We ran DFT (r2SCAN) on LiMgPd (space group P4/nmm) and found that its crystallographic density D_x is 4.73 g/cm3, its formation energy ΔE_cp relative to the most competing phases is 63 meV per atom, its atomization energy per atom is 2.88 eV atom⁻¹ and its density of states at the Fermi level is 0.29 per eV per atom.